Within LDA, yttrium lutetium scandium oxide (YLuSc2O6) in No. 146 (remark: doubtful: it includes the strain energy of another functional's geometry) is found to have an energy of mixing ΔE_mix (reference states: YSc3O6 and YLu3O6, both in space group R3) of 11.84 meV/atom.